Simulation summary

Task: estimate the HSE06, on the structure from r2SCAN, of the electrons alone, at long wavelengths result for Gd3AlO6 (space group Cmc2_1).
Answer: optical anisotropy Δn 0.018 and refractive index 1.918

Q: What does r2SCANh, of the electrons alone, at long wavelengths give for ZnGaPS (space group R3m)?
A: The optical anisotropy Δn is 0.060 and the refractive index is 2.632.

Task: estimate the r2SCANh, of the electrons alone, at long wavelengths result for Ti2SnO6 (space group P4_2/mnm).
Answer: optical anisotropy Δn 0.141 and refractive index 2.322

Task: estimate the r2SCAN, of the electrons alone, at long wavelengths result for SrZn2O3 (space group Immm).
Answer: optical anisotropy Δn 0.041 and refractive index 2.036

Task: estimate the HSE06+D3, of the electrons alone, at long wavelengths result for chalcopyrite LiGaTe2 (space group I-42d).
Answer: optical anisotropy Δn 0.080 and refractive index 2.562

Q: What does r2SCAN, of the electrons alone, at long wavelengths give for Cu2BeSiTe4 (space group I-4)?
A: The optical anisotropy Δn is 0.014 and the refractive index is 3.236.

Task: estimate the r2SCAN, of the electrons alone, at long wavelengths result for Mg2NbN3 (space group Cmc2_1).
Answer: optical anisotropy Δn 0.105 and refractive index 2.291

Task: estimate the r2SCAN0, of the electrons alone, at long wavelengths result for Ba2GeO4 (space group Pnma).
Answer: optical anisotropy Δn 0.049 and refractive index 1.794
In the lab, Ba2GeO4 (orthorhombic, Pnma) shows a refractive index of 1.83 (at 589 nm, least principal value).

Task: estimate the r2SCAN, of the electrons alone, at long wavelengths result for CaCdF4 (space group P4/mmm).
Answer: optical anisotropy Δn 0.003 and refractive index 1.551

Task: estimate the r2SCAN, of the electrons alone, at long wavelengths result for CdGe2O5 (space group P-1).
Answer: optical anisotropy Δn 0.061 and refractive index 1.975

Task: estimate the HSEsol, of the electrons alone, at long wavelengths result for Cu3TaTe2S2 (space group Cmm2).
Answer: optical anisotropy Δn 0.184 and refractive index 2.568

Task: estimate the HSE06, of the electrons alone, at long wavelengths result for BaCaTi2O6 (space group Amm2).
Answer: optical anisotropy Δn 0.098 and refractive index 2.086

Q: What does r2SCAN, of the electrons alone, at long wavelengths give for GeS2 (space group I-42d)?
A: The optical anisotropy Δn is 0.045 and the refractive index is 2.305.
Experiment gives GeS2 (amorphous) a refractive index of 2.2 (at 589 nm).

Task: estimate the HSE06, of the electrons alone, at long wavelengths result for Li7NbO6 (space group R3).
Answer: optical anisotropy Δn 0.041 and refractive index 1.801

Q: What does r2SCAN, of the electrons alone, at long wavelengths give for SrMg2Ga2N4 (space group Cm)?
A: The optical anisotropy Δn is 0.046 and the refractive index is 2.340.

Task: estimate the r2SCAN, of the electrons alone, at long wavelengths result for Sr2Nb2O7 (space group C2/m).
Answer: optical anisotropy Δn 0.088 and refractive index 1.794
Experiment gives Sr2Nb2O7 (Cmc21) a refractive index of 2.17 (at 589 nm, greatest principal value).